| Crystal | Symmetry | Method | Debye temperature derived from elastic moduli [K] |
|---|---|---|---|
| YAlCO | R-3m | DFT-PBEsol | 682.0 |
| monoclinic KAgAlF6 | C2, No. 5 | DFT-PBEsol | 262.9 |
| monoclinic In2SnCl2Br2 | C2/m, No. 12 | rVV10 | 110.8 |
| monoclinic BaSrCaB2O6 | Cm, No. 8 | SevenNet-0 (machine-learned potential) | 399.8 |
| orthorhombic Y2ZnAl | Imm2, No. 44 | PET-OMAD-S (machine-learned potential) | 281.8 |
| triclinic Ag2HgCl3I | P1, No. 1 | DFT-PBEsol | 92.66 |
| triclinic AuCuInGaTe2Se2 | P1, No. 1 | DFT (r2SCAN) | 191.6 |
| SrSnSe2 | R-3m | DFT (LDA) | 253.6 |